| formula | case | method | remark | result |
|---|---|---|---|---|
| TiSi2(001) (Strukturbericht C54, clean surface) | surface Ti atom (bonded to 8 Si, and to 2 N of the adsorbate; 1.8 Å below the adsorbate-free surface's top heavy atom) beside intact adsorbed N2, adsorbed at a surface density of 0.64 × 10¹⁴ per cm² | RPBE ΔSCF on r²SCAN+rVV10 geometries | its lab check passed, but had no case like this; the thin slab distorts; the surface is metastable, as it has a lower form; its calibration, in a metal, may not carry over; a bond of the surface opens | Ti 2p3/2 binding energy (referenced to the Fermi level, calibrated to one measured line) 454.16 eV |
| TiN(100) (clean surface) | surface Ti atom (bonded to 5 N, and to C of the adsorbate; level with the adsorbate-free surface's top heavy atom) beside intact adsorbed acetone, adsorbed at a surface density of 0.86 × 10¹⁴ per cm² | r²SCAN ΔSCF on r²SCAN+rVV10 geometries | its lab check passed, but had no case like this; its calibration, in a metal, may not carry over | Ti 2p3/2 binding energy (referenced to the Fermi level, calibrated to one measured line) 454.97 eV |
| monoclinic HfO2(010) between TiN(001) electrodes with 7.5 more O per nm² | Ti atom (bonded to 3 O at 1.85 to 2.14 Å and 4 N at 2.20 to 2.42 Å; 0.6 Å outside the electrode's outer plane) in a stack | r²SCAN ΔSCF | atoms' shifts narrowly missed their lab check; one small model of the interface | Ti 2p3/2 binding energy relative to the Fermi level, calibrated to one measured line 456.64 eV; Ti 2p binding energy shift relative to the average peak position in the electrode interior 1.49 eV |